## gas-phase dissociative ionization e⁻ + SiCl2(OiPr) → SiCl(OiPr)⁺ + Cl + 2 e⁻
ωB97M-V//ωB97X-D3(BJ) results
remark: not checked against measurements
thermochemical threshold energy at 0 K: 11.49 eV

## electron-attachment-induced fragmentation of vapor-phase SnH$_{3}$(SiH$_{3}$) into SnH$_{2}$(SiH$_{3}$)⁻ and neutral H
CCSD(T)//ωB97X-D3(BJ) results
remark: not checked against measurements
thermochemical threshold energy at 0 K: 0.97 eV